Task: estimate the HSE06 result for a Lu-for-Sc substitution (site 1 of 3) in tetragonal Sc5RuAu4 (P4/mmm, #123) (with 5% lutetium) (remark: doubtful: the k-mesh, or the interpolation on it, may be too coarse).
Answer: density of electronic states g(E) within roughly 0.4 eV on either side of the Fermi level 0.482 states/eV per atom